LAK run on TaNbP2 (space group Pc) (remark: doubtful: it includes the strain energy of another functional's geometry) finished: E_form = -0.95 eV atom⁻¹
PBE run on tetragonal RbCd2AsSe (space group I-4m2) finished: E_form = -0.46 eV atom⁻¹